Computed values

Ta<sub>3</sub>SiGe<sub>4</sub> [P-43m, #215] by PET-OMat-S (machine-learned potential) (remark: doubtful: the cell and its end members may not have kept one structure) => ΔH<sub>mix</sub> relative to SiGe (F-43m) and TaGe (F-43m) 85.89 meV per atom
TaSi3Ge4 [P-43m] by SCAN (remark: doubtful: it includes the strain energy of another functional's geometry) => ΔH<sub>mix</sub> relative to SiGe (F-43m) and TaGe (F-43m) 147.8 meV per atom